Computed values

| crystal | symmetry | system | theory | remark | result |
|---|---|---|---|---|---|
| Ru1 Si1 | Pm3̄m | Ga in solid solution, chemical-potential range limited by precipitation of the pure elements or by vacancies forming spontaneously, without other compounds as competing phases | PBEsol on r2SCAN geometries | the same calculation in r2SCAN missed its lab check; may not be converged with the cell's size; this route is in doubt | equilibrium activation energy for diffusion by the Ru vacancy mechanism, relative to its most stable site (Ru-rich limit) 8.85 eV; Ru-rich equilibrium activation enthalpy of diffusion via V_Si, with its most stable site as the zero of energy 1.99 eV; Si-rich equilibrium activation enthalpy of diffusion via V_Ru, with its most stable site as the zero of energy 6.08 eV; equilibrium activation energy for diffusion by the Si vacancy mechanism, relative to its most stable site (Si-rich limit) 2.91 eV |
| RuTi | Pm-3m | dissolved Ga, rich limits set by the pure elements or spontaneous vacancies, ignoring other compounds | optB86b-vdW on r2SCAN geometries | the same calculation in r2SCAN missed its lab check; this route is in doubt | equilibrium activation energy for diffusion by the Ru vacancy mechanism, relative to its most stable site (Ru-rich limit) 8.93 eV; Ru-rich equilibrium activation enthalpy of diffusion via V_Ti, with its most stable site as the zero of energy 4.72 eV; Ti-rich equilibrium activation enthalpy of diffusion via V_Ru, with its most stable site as the zero of energy 5.08 eV; equilibrium activation energy for diffusion by the Ti vacancy mechanism, relative to its most stable site (Ti-rich limit) 6.99 eV |